Calculated properties

Calculations on a scandium dopant on a carbon site (Sc_C) in 3C-SiC (space group F-43m) (relaxed off-site Sc, interstitial–vacancy-like configuration, defect charge +3) with HSE (remark: from a small supercell, whose images affect the defect strongly; rough, as an atom is too loosely held to be harmonic) yield a stretching force constant between Sc and Si (the 2 nearest Si among the neighbors of Sc and of its starting site) of 15.8 eV/Å², a stretching force constant between Sc and C (the 4 nearest C among the neighbors of Sc and of its starting site) of 2.3 eV/Å² and a stretching force constant between Sc and Si (the 3rd to 4th nearest Si among the neighbors of Sc and of its starting site) of 5.1 eV/Å².